| Crystal | Symmetry | System | Theory | Remark | Result |
|---|---|---|---|---|---|
| InCuO | P2/c | +1.5% [100] uniaxial strain | MACE-MPA-0 (machine-learned potential) | doubtful: it relaxed to a cell whose proportions differ from the given one's by over 8% | strain energy 0.273 meV atom⁻¹; uniaxial stress (tension positive) 0.320 GPa |
| Ga2AlNAs2 | P3m1 | - | PBEsol | - | θ_D from elastic constants 353.4 K |
| GaPN2O | Cm | biaxial ε_∥ = -1.5%, (001) plane | SevenNet-0 (machine-learned potential) | - | average volume per atom 12 Å3/atom |
| BaFe2TiO6 | R3 | +2% [0001] uniaxial strain | PET-OMat-S (machine-learned potential) | - | average volume per atom 12 Å3/atom |